Calculated properties

monoclinic HfO2 (space group P21/c), C on O's site next to W on Hf's site, charge -2, at a 4-fold site of O, C1 symmetry, local vibrational mode: the only one / r2SCAN (remark: may lie within the host's longitudinal optical band) / fraction of the mode's kinetic energy localized on the defect's C atom 0.82
wurtzite gallium mononitride (space group P6₃mc), F interstitial, charge -1, C3v symmetry, local vibrational mode: the 2nd highest of 4 found about its light atoms, mostly of atoms other than the defect's F, 2-fold degenerate / r2SCAN (remark: further local modes may be missing) / fraction of the mode's kinetic energy on an N atom 2.31 Å from the defect's F (larger fraction of 2 such atoms) 0.29 / mode kinetic energy fraction on N at 2.31 Å from the defect F atom (lower value of 2 such neighbors) 0.28 / modal KE fraction (N neighbour, 2.30 Å from defect F) 0.23 / fraction of the mode's kinetic energy localized on the defect's F atom 0.09
quartz (silicon(IV) oxide) (space group P3₂21), O vacancy adjacent to a B dopant on a Si site, charge 0, C1 symmetry, local vibrational mode: the 4th highest of 4, in a phonon gap / r2SCAN (remark: may lie within the host's longitudinal optical band) / fraction of the mode's kinetic energy on a nearby Si atom (larger contribution of 2 such atoms) 0.28 / modal KE fraction (O neighbour, 1.37 Å from defect B) 0.22 / fraction of the mode's kinetic energy localized on the defect's B atom 0.17 / normalised kinetic energy distribution (KED) weight of the Si atom contributing less to the mode out of 2 nearby 0.14 / modal KE fraction (O neighbour, 1.36 Å from defect B) 0.09
4H-carborundum (space group P6₃mc), O interstitial adjacent to a H interstitial, 4H polytype, charge -1, Cs symmetry, local vibrational mode: the 4th highest of 4, an asymmetric C-O-Si stretch / r2SCAN (remark: the structure may be metastable in r2SCAN) / fraction of the mode's kinetic energy localized on the defect's O atom 0.61 / fraction of the mode's kinetic energy on a C atom 1.41 Å from the defect's O atom 0.33 / fraction of the mode's kinetic energy on a Si atom 1.51 Å from the defect's H atom 0.04 / inclination to the c axis of the motion of the oxygen atom in the defect 64 degrees